Calculated properties

compound, space group, method, result
Hf2MoSi6, "C222, no. 21", r2SCAN meta-GGA, calculated band gap 0.0 eV
AgCuMgSnTe4, "I-4, no. 82", DFT (PBEsol), formation energy -0.3 eV per atom
MgZn4STe4, "I-4, no. 82", r²SCAN+D3(BJ), lowest optical phonon at the zone centre (negative if imaginary) 64.32 cm⁻¹; mean electronic relative permittivity 6.860; long-wavelength refractive index (mean over directions) 2.619; birefringence (extraordinary less ordinary index) -0.010
MgZn2Cd3Se3Te3, "Cm, no. 8", DFT (PBEsol), calculated band gap 0.3 eV